First-principles data

La5SnTe4 (lanthanum tin telluride) in I4/m, (110) surface plane, 14.4 Å thick film by HSE03 → density of states N(E) averaged over approximately E_F ± 0.2 eV 0.488 states/eV per atom
Zr2Ge, (100) film, about 8 Å thick, with Sn for the outermost Ge by GAM → density of states N(E) averaged over approximately E_F ± 0.2 eV 1.173 states/eV per atom
Ta2InSe2S2 in Imm2 by HSE → density of states N(E) averaged over approximately E_F ± 0.2 eV 0.286 states/eV per atom
AgGeSiP3 in Cm by GGA-PBEsol → density of states N(E) averaged over approximately E_F ± 0.2 eV 0.103 states/eV per atom, G_H 35.95 GPa, E_Hill 94.71 GPa, Hill-averaged Poisson ratio 0.317, longitudinal sound velocity v_l (polycrystalline) 5.651 km/s, S-wave velocity of the polycrystalline material 2.924 km/s
Sc3AsS2(10-10) surface in P-3m1, 12.9 Å thick film by r²SCAN → density of states N(E) averaged over approximately E_F ± 0.2 eV 0.446 states/eV per atom
TiMo intermetallic in Pmmn, (010) surface plane, 11.0 Å thick film by WC → density of states N(E) averaged over approximately E_F ± 0.2 eV 1.245 states/eV per atom
YScAs (yttrium scandium arsenide) in P4/nmm, (101) surface plane, 3.6 Å thick film by HSE → density of states N(E) averaged over approximately E_F ± 0.2 eV 0.933 states/eV per atom
TiV3 intermetallic in P4/nmm by HSE → density of states N(E) averaged over approximately E_F ± 0.2 eV 1.234 states/eV per atom
BaAu2InBi intermetallic in I-4m2 by r²SCAN+D3(BJ)-ATM+SOC → density of states N(E) averaged over approximately E_F ± 0.2 eV 0.481 states/eV per atom
HfNbN2 (hafnium niobium nitride) in Pbcm, (110) surface plane, 8.0 Å thick film by r²SCAN → density of states N(E) averaged over approximately E_F ± 0.2 eV 0.458 states/eV per atom
Co3Pt4Ni intermetallic in I4/mmm by GGA-PBEsol → density of states N(E) averaged over approximately E_F ± 0.2 eV 1.131 states/eV per atom, spin polarisation in the vicinity of the Fermi level -57.53 %, G_H 121.0 GPa, E_Hill 312.9 GPa, elastic stiffness constant C11 372.3 GPa, elastic stiffness constant C12 207.3 GPa
FePd2Au intermetallic in P4/mmm, (110) surface plane, 3.9 Å thick film by HSE12s → density of states N(E) averaged over approximately E_F ± 0.2 eV 0.353 states/eV per atom, spin polarisation in the vicinity of the Fermi level -11.52 %, largest local spin magnetic moment μ_spin 3.614 Bohr magnetons
MgPtPdAl intermetallic in F-43m by HSE → density of states N(E) averaged over approximately E_F ± 0.2 eV 0.311 states/eV per atom, mean Fermi speed 10.66 10⁵ m/s
FePt4Pd intermetallic in P4/mmm, (110) surface plane, 7.7 Å thick film by vdW-DF2 → density of states N(E) averaged over approximately E_F ± 0.2 eV 1.232 states/eV per atom, spin polarisation in the vicinity of the Fermi level -4.66 %, largest local spin magnetic moment μ_spin 3.229 Bohr magnetons
LaCoAl intermetallic in P2_1/c, (001) surface plane, 10.1 Å thick film by r²SCAN+rVV10 → density of states N(E) averaged over approximately E_F ± 0.2 eV 0.651 states/eV per atom
Mg2CuAl intermetallic, film with its surfaces parallel to the (0001) planes, roughly 13 angstroms thick, using the ordered phase's crystallographic axes, outermost magnesium atoms replaced by zinc by GGA-PBEsol → density of states N(E) averaged over approximately E_F ± 0.2 eV 0.309 states/eV per atom